DFT results

[GFN1-xTB (tight binding)] In2GaAl2P5 (space group Cm), +2.25% biaxial strain in the (100) plane: strain energy Es = 8.976 meV atom⁻¹, mean biaxial stress (tension positive) = 2.682 GPa